Computed values

With DFT (r2SCAN), we obtain for C2 S1 Ti4 Zn1 (P-6m2, no. 187) a formation energy of -1.0 eV/atom.
Calculations on Cu4 Ru1 Sc1 (F-43m, no. 216) with DFT (r2SCAN) yield an electrons per atom (filled shells, Sc 3d) of 1.8, a band centre from the Fermi level (filled shells, Sc 3d) of -2.48 eV, an electrons per atom (filled shells, Ru 4d) of 7.7, a band centre from the Fermi level (filled shells, Ru 4d) of -1.57 eV, an electrons per atom (filled shells, Cu 3d) of 9.7 and a band centre from the Fermi level (filled shells, Cu 3d) of -3.32 eV.
With r2SCAN shifted to the HSE06 gap, we obtain for Na3Cm2(BO3)3 (Amm2) a refractive index at 589 nm (along a) of 1.78, a refractive index at 589 nm (along b) of 1.78 and a refractive index at 589 nm (along c) of 1.77.
Calculations on Ga2 La3 Rh1 (Pnma, no. 62) with DFT (r2SCAN) yield an electrons per atom (filled shells, La 5d) of 2.1, a band centre from the Fermi level (filled shells, La 5d) of -1.66 eV, an electrons per atom (filled shells, La 4f) of 0.1, a band centre from the Fermi level (filled shells, La 4f) of -1.36 eV, an electrons per atom (filled shells, Rh 4d) of 8.3 and a band centre from the Fermi level (filled shells, Rh 4d) of -2.57 eV.
Calculations on Al7 Cu5 La1 (Imm2, no. 44) with DFT (r2SCAN) yield a volume of 15 Å³/atom.
With DFT (r2SCAN), we obtain for Ba3 N4 W1 (Pmn21, no. 31) a nearest neighbours (W–N) of 1.87 Å and a nearest neighbours (Ba–N) of 2.53 Å.
Calculations on Ga2 Sc2 Y1 (P4/mbm, no. 127) with DFT (r2SCAN) yield a resistivity times mean free path along worst axis of 48.3 ×10⁻¹⁶ Ω m² and a spin polarisation of current of -15 %.
Calculations on Bi5 K6 Zn1 (Pmmn, no. 59) with r2SCAN+rVV10 yield a mean Bader basin volume (K) of 25.4 Å³, a mean Bader basin volume (Zn) of 24.8 Å³ and a mean Bader basin volume (Bi) of 59.7 Å³.
Calculations on Bi2 Pt4 Sb2 Ti3 (I-42m, no. 121) with DFT (r2SCAN) yield an electron mass (in the ab plane) of 0.47 m_e and an electron mass (along c) of 1.1 m_e.
Calculations on BaThS3 (Pnma) with r2SCAN+rVV10 yield an energy above hull of 25 meV/atom, a cohesive energy of 5.96 eV/atom, a density of 5.70 g/cm³ and a formation energy with spin-orbit coupling of -2.402 eV/atom.
With DFT (r2SCAN), we obtain for La3YPt4 (P-1) a volume of 24 Å³/atom.
Calculations on Ga1 In4 Mg1 (C2/m, no. 12) with DFT (r2SCAN) yield a mean Bader basin volume (Mg) of 8.4 Å³, a mean Bader basin volume (In) of 27.5 Å³ and a mean Bader basin volume (Ga) of 24.1 Å³.
Calculations on Sc4Ir2CuZn (R-3m) with DFT (r2SCAN) yield a bulk modulus of 131 GPa.
Calculations on spinel CdIn2Se4 (Fd-3m) with r2SCAN+rVV10 yield an electrons per atom (filled shells, Cd 4d) of 10, a band centre from the valence band top (filled shells, Cd 4d) of -7.95 eV, an electrons per atom (filled shells, In 5s) of 1.0, a band centre from the valence band top (filled shells, In 5s) of -5.57 eV, an electrons per atom (filled shells, In 5p) of 1.6 and an electrons per atom (filled shells, Se 4p) of 4.7.
With DFT (r2SCAN), we obtain for Rb2Na4ZnSn2 (C2/m) a calculated band gap of 0.0 eV.
Calculations on C2 Ga1 P1 Zr4 (P-6m2, no. 187) with DFT (r2SCAN) yield a nearest neighbours (Zr–C) of 2.33 Å, a nearest neighbours (Zr–P) of 2.66 Å and a nearest neighbours (Zr–Ga) of 2.95 Å.